Computed values

| compound | symmetry | functional | thermal expansion coefficient along the c axis at 300 K from a machine-learned potential [10⁻⁶/K] |
|---|---|---|---|
| NbNiB | Pnma | a learned potential, quasi-harmonic to first order, on a structure that the potential relaxed and DFT didn't | 8.3 |